Simulation summary

Compound; System; Method; Remark; Result
2×1-reconstructed silicon (001) surface passivated with hydrogen; neutral Pb atom on Si's site, 2.36 nm² supercell; r2SCAN+rVV10; -; "change in the cell's outward dipole (with Pb in the top atomic layer, from the slab with Pb in the ninth atomic layer) 0.00 e Å; change in the cell's outward dipole (with Pb in the second atomic layer, from the slab with Pb in the ninth atomic layer) 0.02 e Å; change in the cell's outward dipole (with Pb in the third atomic layer (between the dimer rows), from the slab with Pb in the ninth atomic layer) 0.02 e Å; change in the cell's outward dipole (with Pb in the third atomic layer (under a dimer row), from the slab with Pb in the ninth atomic layer) -0.02 e Å; change in the cell's outward dipole (with Pb in the fourth atomic layer (between the dimer rows), from the slab with Pb in the ninth atomic layer) 0.01 e Å; change in the cell's outward dipole (with Pb in the fourth atomic layer (under a dimer row), from the slab with Pb in the ninth atomic layer) -0.01 e Å"
AlSb; C_Al defect, +1 charge state, 1 × 10²⁰ defects per cm³, at 300 K within the relaxation time approximation, excluding scattering by free carriers; r2SCAN + T-matrix and Boltzmann transport; "this method missed its lab check on dopants that give free carriers; the defect's scattering is probably a little low"; "phonon frequency at 50% cumulative lattice thermal conductivity 1.2 THz; MFP at the 50% point of the phonon thermal conductivity accumulation function 620 nm"
Rh vacancy on the Al-terminated (210) surface of CsCl-type RhAl; without reconstruction, thermodynamically most stable termination; r2SCAN; this method missed its lab check on pure metals' adatoms; "Em (∥ [001]) 2.05 eV; Arrhenius activation energy for diffusion (formation + migration) in direction [001], stoichiometric material at 300 °C 2.98 eV"
BC adsorbate on the Al/Ir-terminated IrAl(110) facet; -; optB88-vdW//rev-vdW-DF2; the same calculation in rev-vdW-DF2 missed its lab check; formation energy taking BH3(g), CH4(g) and H2(g) as reference states 1.33 eV
I⁻ production by DEA to gas-phase GaH2I with GaH2 as the neutral fragment; -; PBE0-D3(BJ)//ωB97X-D3(BJ); not checked against measurements; thermodynamic threshold energy at 0 K 0.32 eV
interstitial H in amorphous In-Zn oxide (In:Zn = 1:5); mean over sites; HISS + transition-state theory with r2SCAN prefactors; "a learned potential made the glass; not checked against measurements"; "log₁₀ Γ (Γ in s⁻¹), minimum-barrier O-to-O proton hop, charge +1, T = 100 °C 4.5; log₁₀ Γ (Γ in s⁻¹), minimum-barrier O-to-O proton hop, charge +1, T = 250 °C 7.0; log₁₀ Γ (Γ in s⁻¹), minimum-barrier O-to-O proton hop, charge +1, T = 400 °C 8.4"
amorphous 3:2:1 indium-gallium-zinc oxide; "O atom (bonded to 2 Ga and 1 Zn; 2.69 Å from the defect) at an O vacancy holding one H (charge -1; as H on metal; the missing O was bonded to 2 In, 1 Ga and 1 Zn; nearest metals Ga at 2.1 Å, In at 2.1 Å, Zn at 2.4 Å, In at 2.5 Å and In at 3.6 Å)"; r2SCAN; "not checked against measurements; a learned potential made the glass; metals trap two of the electrons, and in HSE06 such forms are almost never as stable as charge +1; includes a lasting rearrangement of the glass; without the cell's charged background, about 0.2 eV higher per unit of positive charge; with the core hole its sign may differ"; "O 1s XPS binding energy shift (initial-state approximation) referenced to the mean of all O sites in the defect-free film 0.05 eV; O 1s binding energy shift without final-state effects, relative to the same atom in the absence of the defect -0.11 eV"
W on Ni's site in amorphous Ni60Nb40; mean over sites; r2SCAN; a learned potential made the glass; "atoms-in-molecules (AIM) charge on W -0.21 e; volume assigned to tungsten by Bader partitioning of the charge density 17.4 Å³; local magnetic moment of W 0.0 Bohr magnetons; shortest W–X distance (X = any atom) 2.47 angstrom"
third transition state in the aqueous cleavage of the Si-H bond of Si(NH2)3-H (a cluster model of hydrogen-rich nitride or polysilazane) by OH⁻; "3 further explicit waters, etchant at 1 mol/L, associative path; at this point: H transfer"; B3LYP-D4/C-PCM; -; "internuclear distance of the scissile Si–H bond to the leaving group 3.388 angstrom; imaginary frequency (absolute value) 1256 cm^-1"
OH/H2O-terminated AlN(0001) (3:1 ratio, all surface Al atoms capped); "band of the O-H stretch of hydrogen-bonded OH2 bonded to Al (the 4th highest in wavenumber of 6 such; one mode per cell), cell area 1.0 nm²"; r2SCAN+rVV10; "the slab has an unscreened polarization field; noisy force constants"; "harmonic frequency 2809 cm^-1; harmonic wavenumber with deuterium substituted for hydrogen 2056 cm^-1"
bare ruthenium(0001); 1,3-dimethylimidazol-2-ylidene adsorbed, 1.01 nm² supercell; transition-state theory on rev-vdW-DF2//r2SCAN+rVV10; this method missed its lab check on desorption; "Arrhenius Ea for molecular desorption at 250 °C 2.74 eV; log10 of the first-order rate constant for molecular desorption in s⁻¹ at 150 °C -13.1; log10 of the first-order rate constant for molecular desorption in s⁻¹ at 250 °C -6.8; log10 of the first-order rate constant for molecular desorption in s⁻¹ at 350 °C -2.6; log10 of the first-order rate constant for molecular desorption in s⁻¹ at 450 °C 0.4"
β-Si3N4(0001) with 6.0 NH2 and 6.0 NH per nm²; band of the N-H stretch of weakly hydrogen-bonded NH bonded to two Si (3 modes per cell) at the reacting site before the step N-H* + Hf(OMe)4 → N-Hf(OMe)3* + MeOH, 1.5 nm² cell; r2SCAN+rVV10; -; "average length of the bonds undergoing the stretching vibration 1.021 angstrom; Cartesian force constant of the bonded pair projected onto the bond axis 38.1 eV/Å²; hydrogen-bonding distance r(H···N) 2.24 angstrom"